Simulation summary

When O* + HF* → F* + OH* on Pt(111) is calculated with r2SCAN+rVV10//rev-vdW-DF2 (remark: not checked against measurements), the reaction energy (each species adsorbed separately) is 0.45 eV.